Calculated properties

crystal  case  method  remark  calculated E<sub>gap</sub> [eV]
8-formula-unit anatase TiO<sub>2</sub> supercell with 4 Si substituted for Ti  one quasirandom arrangement, vanishing stress tensor, sp. gr. P2221  HSE06 on r2SCAN+rVV10 geometries  not checked against measurements  3.4